MgNiO2 (space group R-3m); r2SCAN meta-GGA; maximum atomic magnetic moment μ$_{max}$: 1.64 Bohr magnetons; magnetic polarization J: 0.00 T; ferromagnetic stabilization energy relative to the lowest competing magnetic order: -4 meV per magnetic atom